Calculated properties

VNbO₄ (Pmma) by DFT-LDA → density of states within about 0.4 eV of the Fermi level 0.359 states/eV per atom, spin polarisation near the Fermi level 61.64 %, largest spin moment on one atom 1.519 μB